As measured, unstrained SiC (3C, F-43m) has a refractive index of 2.639 (at 633 nm, 300 K, electro-optic coefficient measurement). When 3C-silicon carbide (F4̄3m) (+4.5% biaxial strain in the (111) plane) is calculated with HSE06+BSE, the refractive index at 589 nm including excitonic effects is 2.833.
When MgZnO2 (P4/nmm) (at 4.5 GPa) is calculated with HSE06+BSE, the refractive index at 589 nm including excitonic effects is 1.984.
When Sn3GeO8 (P-4m2) (+2% biaxial strain in the (110) plane) is calculated with G0W0+BSE, the refractive index at 589 nm including excitonic effects is 2.000.
We ran HSE06+BSE on Al₂GaN₄Sc (P4̄2m) (+1.5% biaxial strain in the (001) plane, other dimensions held) and found that its refractive index at 589 nm including excitonic effects is 2.444.
Experiment gives unstrained Zn2SiO4 (willemite, R-3) a refractive index of 1.691 (at 589 nm). When zinc silicate (I4̄2m) (-0.5% uniaxial strain along [001]) is calculated with HSE06+BSE, the refractive index at 589 nm including excitonic effects is 1.823.
We ran HSE06+BSE on BaBr₂F₂Pb (P4mm) and found that its refractive index at 589 nm including excitonic effects is 2.268.
When GaInLi₂Se₄ (I4̄) (at 8 GPa) is calculated with HSE06+BSE, the refractive index at 589 nm including excitonic effects is 2.657.
When barium zirconate (I4/mcm) (-3% biaxial strain in the (001) plane) is calculated with HSE06+BSE, the refractive index at 589 nm including excitonic effects is 2.237.